Calculated properties

At the LDA on r2SCAN geometries level, glide on (001) with slip vector 1/2[110] in PbSe (Fm-3m) (interplanar spacing 3.09 Å at the slip plane) (remark: not checked against measurements) shows an unstable stacking-fault energy, relaxed only along the normal of 330 mJ/m².
At the r2SCAN level, slip by 1/2[110] on (001) in Pb (Fm-3m) (remark: not checked against measurements) shows an unstable stacking-fault energy, relaxed only along the normal of 144 mJ/m², a fraction of the full slip at which the generalized stacking fault energy peaks, relaxed only along the normal of 0.5 and a peak restoring shear stress from the GSFE curve, normal-only relaxation of 1.40 GPa.
According to PBEsol on r2SCAN geometries, slip along [010] on the (001) plane of NiGe (Pnma) (interplanar spacing at the slip plane 1.00 Å, lattice parameters b < a < c) (remark: not checked against measurements) has a γ_usf, relaxed parallel as well as perpendicular to the slip plane of 1160 mJ/m².
According to r2SCAN, slip along [1-10] on the (001) plane of NbP (I41md) (interplanar spacing 1.91 Å at the slip plane) (remark: not checked against measurements) has an unstable stacking-fault energy, relaxed only along the normal of 1603 mJ/m², a fraction of the full slip at which the generalized stacking fault energy peaks, relaxed only along the normal of 0.25 and a peak restoring shear stress from the GSFE curve, normal-only relaxation of 21.35 GPa.
At the LDA on r2SCAN geometries level, glide on (111) with slip vector 1/6[11-2] in Ir (Fm-3m) (generalized planar fault energy path for twinning, starting from an existing ISF, slip on the adjacent plane) (remark: not checked against measurements) shows an unstable SFE with respect to the perfect crystal, out-of-plane relaxation only of 997 mJ/m² and a γ at the end point of the slip curve, zero at the perfect crystal, atoms relaxed only perpendicular to the slip plane of 376 mJ/m².
At the HSE06 on r2SCAN geometries level, glide on (111) with slip vector 1/2[1-10] in ZnSe (F-43m) (shuffle set, ε_xx = ε_yy = −2% with x and y in the slip plane) (remark: not checked against measurements) shows an unstable stacking-fault energy, relaxed only along the normal of 801 mJ/m².
At the LDA on r2SCAN geometries level, glide on (111) with slip vector 1/6[11-2] in ZnTe (F-43m) (glide set, p-type, free carriers 2×10²⁰ /cm³) (remark: not checked against measurements) shows an unstable stacking-fault energy, relaxed only along the normal of 680 mJ/m² and a GSFE at full slip (normal relaxation only) of 23.2 mJ/m².
At the RPBE on r2SCAN geometries level, glide on (01-10) with slip vector 1/3[2-1-10] in TiSi2 (P6222) (interplanar spacing 0.66 Å at the slip plane) (remark: not checked against measurements) shows an unstable stacking-fault energy, relaxed only along the normal of 1999 mJ/m².
According to LDA on r2SCAN geometries, glide on (10-10) with slip vector 1/3[-12-10] in Sc (P63/mmc) (remark: not checked against measurements) has an unstable stacking-fault energy, relaxed only along the normal of 226 mJ/m².
According to HSE06 on r2SCAN geometries, glide on (111) with slip vector 1/6[11-2] in BeSe (F-43m) (glide-set plane neighbouring an intrinsic fault, as for twin growth) (remark: not checked against measurements) has an unstable SFE with respect to the perfect crystal, out-of-plane relaxation only of 1036 mJ/m² and a γ at the end point of the slip curve, zero at the perfect crystal, atoms relaxed only perpendicular to the slip plane of 32.9 mJ/m².
At the PBEsol on r2SCAN geometries level, slip by 1/2[1-10] on (110) in Ag (Fm-3m) (remark: not checked against measurements) shows an unstable stacking-fault energy, relaxed only along the normal of 503 mJ/m².
At the r2SCAN level, glide on (111) with slip vector 1/2[1-10] in AlSb (F-43m) (shuffle-type slip, both in-plane axes elongated by 2%) (remark: not checked against measurements) shows a γ_usf, relaxed parallel as well as perpendicular to the slip plane of 974 mJ/m² and a normalised shear displacement at the peak of the γ-line, relaxed laterally and along the normal of 0.5.
At the PBEsol on r2SCAN geometries level, glide on (11-22) with slip vector 1/3[-1-123] in CdS (P63mc) (interplanar spacing 1.34 Å at the slip plane) (remark: not checked against measurements) shows an unstable stacking-fault energy, relaxed only along the normal of 959 mJ/m².
At the LDA on r2SCAN geometries level, slip by [001] on (100) in IrAl (Pm-3m) (remark: not checked against measurements) shows an unstable stacking-fault energy, relaxed only along the normal of 1522 mJ/m².
At the LDA on r2SCAN geometries level, slip along [100] on the (001) plane of GeO2 (P42/mnm) (interplanar spacing 1.44 Å at the slip plane) (remark: not checked against measurements) shows an unstable stacking-fault energy, relaxed only along the normal of 5519 mJ/m².
At the r2SCAN level, glide on (111) with slip vector 1/2[1-10] in C (Fd-3m) (shuffle set, free-electron concentration of 10×10²⁰ cm⁻³) (remark: not checked against measurements) shows a γ_usf, relaxed parallel as well as perpendicular to the slip plane of 7808 mJ/m² and a normalised shear displacement at the peak of the γ-line, relaxed laterally and along the normal of 0.5.
At the PBEsol on r2SCAN geometries level, glide on (11-22) with slip vector 1/3[-1-123] in Be (P63/mmc) (remark: not checked against measurements) shows an unstable stacking-fault energy, relaxed only along the normal of 2028 mJ/m².
At the HSE06 on r2SCAN geometries level, slip by 1/3[-12-10] on (10-10) in ZnO (P63mc) (between atomic planes 1.87 Å apart, with 10×10²⁰ free holes per cm³) (remark: not checked against measurements; the cell has little or no gap) shows an unstable stacking-fault energy, relaxed only along the normal of 1209 mJ/m².
At the r2SCAN level, glide on (110) with slip vector 1/2[1-10] in TiC (Fm-3m) (2% in-plane biaxial compression) (remark: not checked against measurements) shows an unstable stacking-fault energy, relaxed only along the normal of 2614 mJ/m², a fraction of the full slip at which the generalized stacking fault energy peaks, relaxed only along the normal of 0.5 and a peak restoring shear stress from the GSFE curve, normal-only relaxation of 29.35 GPa.
According to LDA on r2SCAN geometries, glide on (111) with slip vector 1/2[1-10] in NiSi2 (Fm-3m) (glide between the more closely spaced pair of atomic layers, 0.78 Å apart) (remark: not checked against measurements) has an unstable stacking-fault energy, relaxed only along the normal of 2385 mJ/m².
According to PBEsol on r2SCAN geometries, slip by 1/6[11-2] on (111) in GaSb (F-43m) (in the glide set, beside an intrinsic fault, as in twinning) (remark: not checked against measurements) has an unstable SFE with respect to the perfect crystal, out-of-plane relaxation only of 1075 mJ/m² and a γ at the end point of the slip curve, zero at the perfect crystal, atoms relaxed only perpendicular to the slip plane of 44.4 mJ/m².
At the r2SCAN level, glide on (10-10) with slip vector 1/3[-12-10] in CdSe (P63mc) (glide between the more closely spaced pair of atomic layers, 1.25 Å apart) (remark: not checked against measurements) shows an unstable stacking-fault energy, relaxed only along the normal of 893 mJ/m², a fraction of the full slip at which the generalized stacking fault energy peaks, relaxed only along the normal of 0.5 and a peak restoring shear stress from the GSFE curve, normal-only relaxation of 10.02 GPa.
According to LDA on r2SCAN geometries, glide on (111) with slip vector 1/2[1-10] in GaP (F-43m) (shuffle-type slip, both in-plane axes elongated by 2%) (remark: not checked against measurements) has a γ_usf, relaxed parallel as well as perpendicular to the slip plane of 1355 mJ/m².
At the r2SCAN level, glide on (111) with slip vector 1/2[1-10] in Cu3Au (Pm-3m) (cut at d = 2.22 Å, normal strain ε_⊥ = +3% (tension positive), with the work term of the constant normal stress included) (remark: not checked against measurements) shows an unstable stacking-fault energy, relaxed only along the normal of 379 mJ/m², a fraction of the full slip at which the generalized stacking fault energy peaks, relaxed only along the normal of 0.53, a peak restoring shear stress from the GSFE curve, normal-only relaxation of 4.31 GPa and a GSFE at full slip (normal relaxation only) of 109 mJ/m².